First-principles data

compound	symmetry	system	functional	result
hexagonal Mg-Rh-Cu-In compound Mg₃RhCu₂In₃	No. 189	-	MACE-MPA-0 (machine-learned potential)	V/N 18.6 Å³ per atom
HfZrVN3	Imm2	(010) surface, 4.4 Å film	SevenNet-l3i5 (machine-learned potential)	surface energy per unit area 1.17 J m-2
hexagonal SrRh₆SbAs₃	No. 187	-	r2SCAN	electronic density of states near the Fermi level (within about 0.4 eV) 0.483 states/eV per atom
tetragonal tungsten germanide (WGe₂)	No. 139	Pb incorporated on the W sublattice, 11.1% Pb-doped	r2SCAN	electronic density of states near the Fermi level (within about 0.4 eV) 0.265 states/eV per atom
monoclinic hafnium vanadium sulfide (Hf₃V₂S₁₀)	No. 12	free-standing 2D crystal, number of layers: 2	r2SCAN+D3(BJ)	average nearest-neighbor distance 2.431 Å; height difference Δz between the highest and lowest atoms 8.900 Å; average interlayer spacing 5.804 Å
A15 V₃Co	-	Al incorporated on the vanadium sublattice, on 1 of 24 sublattice sites	r2SCAN	lattice parameter a 4.619 Å; average nearest-neighbor distance at the 14-coordinate dopant site 2.691 Å; relative change in mean atomic volume 0.197 %
scheelite-type YVO₄	-	(101) face, d_slab = 4.6 Å	PBEsol	valence band maximum below the vacuum level 6.98 eV
tetragonal barium iridium rhodium silicide (BaIrRhSi₂)	No. 119	(100) face, d_slab = 8.2 Å	r2SCAN	electronic density of states near the Fermi level (within about 0.2 eV) 0.433 states/eV per atom
monoclinic LaSbP₂	No. 8	Ca incorporated on the La sublattice, on 1 of 9 sublattice sites	PET-OMat-S+D3(BJ) (machine-learned potential)	ΔE_sub 1.25 eV
Ge3S2I2	C2/m	sheet, 2 layers	HSE06	theoretical E_gap 1.55 eV
Hf3ZrIn3	P63/m	-	HSE06	electronic density of states near the Fermi level (within about 0.4 eV) 0.479 states/eV per atom
cesium vanadium sulfide (CsVS₃)	-	thin film exposing the (100) face, around 10 Å in thickness, indices relative to the ordered structure's axes	PBEsol	lattice parameter a 7.066 Å; lattice parameter b 7.769 Å; average nearest-neighbor distance 2.401 Å; height difference Δz between the highest and lowest atoms 8.881 Å